{"compound": "bare Cu(111)", "system": "surface Cu atom (bonded to 2 H and 9 Cu; 0.1 Å above the adsorbate-free surface's top heavy atom; one of 2 alike) beside reacted H2 (split into 2 × H (on Cu)), coverage 1.14 per nm²", "method": "r2SCAN+rVV10", "remark": "other products may be lower", "shortest bond length Cu-H [Å]": 1.80, "longest bond length Cu-H [Å]": 1.83, "shortest bond length Cu-Cu [Å]": 2.45, "longest bond length Cu-Cu [Å]": 2.60}